monoclinic ZrO2 of space group P21/c doped with La (3.12% of cation sites) and Y (3.12% of cation sites), compensated by vacancies on 1.56% of O sites, cell and ions relaxed to zero stress, single Zr30LaYO63 SQS cell by DFT (PBEsol) (remark: not checked against measurements) -> mean optical permittivity 5.24